clean (10-10)-oriented AlN surface, surface N atom (bonded to 3 Al, and to Mo of the adsorbate; level with the adsorbate-free surface's top heavy atom) beside reacted MoF6 (split into F4Mo (on Al and N) and 2 × F (on Al)), coverage 1.08 × 10¹⁴ cm⁻² by r2SCAN ΔSCF on r2SCAN+rVV10 geometries (remark: its lab check passed, but had no case like this; other products may be lower) → initial-state term of ΔEB(N 1s) relative to the substrate line 1.46 eV
Si(100)-(2×1), with one H on each dimer atom, V atom (in C6H14O3V; bonded to 3 O, and to Si of the surface) of the adsorbed product of the step Si-H* + VO(OiPr)3 → Si-VO(OiPr)2* + iPrOH, coverage 0.85 per nm² by HSE06 ΔSCF on r2SCAN+rVV10 geometries (remark: not checked against measurements; the product may have lower forms; less sure, as electrons probably drifted into a level that the hole pulls down; less sure for a transition metal in a compound) → core-level V 2p3/2 binding-energy shift (relative to V bonded to 4 O in gaseous VO(OiPr)3) -2.40 eV
rutile GeO2 (P42/mnm), Al on Ge's site next to Si on Ge's site, charge 0, spin 1/2, about Cs symmetry, nucleus: Ge with 6 O at 1.83 to 2.02 Å, 2.02 Å from the atom with the most spin by DD-PBE0 on HSE06 geometries → nuclear quadrupole coupling constant CQ of ⁷³Ge 26.2 MHz, N↑ − N↓ in the atom's Voronoi cell -0.007 electrons
Ge, vacancy–H complex (V(Ge)–H(i)), at the measured lattice, charge -2, spin 1/2, about Cs symmetry, nucleus: Ge with 3 Ge at 2.47 to 2.54 Å and 1 H at 2.64 Å, with the most spin, mean of 2 alike by PBEsol on HSE06 geometries (remark: probably depends on the cell's size; sensitive to the k-mesh) → N↑ − N↓ in the atom's Voronoi cell 0.108 electrons
lone Au atom adsorbed on Ag(111) with both in-plane lattice constants expanded by 3% by transition-state theory on r2SCAN+rVV10 (remark: not checked against measurements) → k_hop per path along the easiest direction (T = 25 °C) 4.3e+10 s⁻¹
orthorhombic Ni2Si (Pnma), self-supporting film (orientation (100), thickness 1.23 nm), 30 atomic planes thick, nickel outermost on each side, initially 0.63 Å from the nickel plane beneath by r2SCAN meta-GGA (remark: this method missed its lab check on elements' work functions) → workfunction ϕ 4.79 eV
bare zinc-blende ZnS(110), O atom (bonded to H and C, and to Zn of the surface; donating an H bond to S) of intact adsorbed MeOH, coverage 0.82 per nm² by r2SCAN ΔSCF on r2SCAN+rVV10 geometries (remark: its lab check passed, but had no case like this) → binding energy Eb of the oxygen 1s level with respect to the vacuum level of the surface without adsorbates (calibrated to one measured line) 538.85 eV
monoclinic Al7BN8 (Cm), substitutional Bi impurity at the B site (Bi(B)), ordered alloy by r2SCAN with HSE06 band edges → zero-phonon transition energy for electron capture by the q = +1 defect 3.09 eV, dFC (electron capture, initial charge state +1) 0.66 eV, mean phonon energy ħω for electron capture at q = +1 83 meV, Huang–Rhys factor (lower bound) for electron capture in the +1 charge state 7.9, classical nonradiative multiphonon (NMP) barrier for electron capture in charge state +1 2.25 eV, luminescence band width at 300 K for capture of an electron by the defect with charge +1 0.57 eV